{"compound": "RhSi", "space_group": "Pnma", "system": "(201) surface, outer planes as cut: Rh/Si/Si/Rh at depths of 0.0/0.3/0.7/1.1 Å, axes: 5.6 × 3.1 × 6.4 Å", "method": "rev-vdW-DF2", "remark": "not checked against measurements", "surface energy σ [J m⁻²]": 2.43}